DFT results

formula & space group & method & powder SHG coefficient [pm/V] & maximum SHG coefficient d for parallel pump and harmonic polarizations [pm/V] & Miller's rule coefficient Δ [pm/V] \\
\hline
TlVO2(SO4)·3H2O & P21 & r2SCAN & 2.75 & 4.68 & 0.341 \\